Calculated properties

Ta5N6 in P63/mcm, -2% biaxial strain in the (0001) plane by DFT (PBEsol) -> DOS near EF (about ±0.4 eV) 0.266 states/eV per atom, strain energy 18.20 meV atom⁻¹, mean in-plane stress (negative in compression) -13.72 GPa
NbW2MoS8 in P3m1, under biaxial strain of -0.5% in the (0001) plane by GFN1-xTB (tight binding) (remark: doubtful: it relaxed to a cell whose proportions differ from the given one's by over 8%) -> DOS near EF (about ±0.4 eV) 0.261 states/eV per atom, strain energy 0.484 meV atom⁻¹, mean in-plane stress (negative in compression) -1.030 GPa
Ta2MoCo9 in R3m by DFT-LDA -> DOS near EF (about ±0.4 eV) 0.967 states/eV per atom
InSb-IV in Cmcm by DFT (PBE) -> DOS near EF (about ±0.4 eV) 0.372 states/eV per atom
WRuIr2O8 in Pmmm, under biaxial strain of -3% in the (001) plane by DFT (PBE) -> DOS near EF (about ±0.4 eV) 0.461 states/eV per atom, strain energy 44.27 meV atom⁻¹, mean in-plane stress (negative in compression) -22.39 GPa
CsFe2SiAs in I4mm, ferromagnetic (110) sheets with alternating magnetization by optB88-vdW -> DOS near EF (about ±0.4 eV) 1.011 states/eV per atom, maximum site-projected spin moment 0.681 μB
FePd in R-3m, spins alternating (11-20) planes by DFT (PBE) -> DOS near EF (about ±0.4 eV) 1.315 states/eV per atom, maximum site-projected spin moment 2.825 μB [experimental value: FePd (CuAuI type, P4/mmm): ordered moment 2.85 μB (for Fe)]
ZrV5CN5 in P3m1, under biaxial strain of -1% in the (0001) plane by AM05 -> DOS near EF (about ±0.4 eV) 0.441 states/eV per atom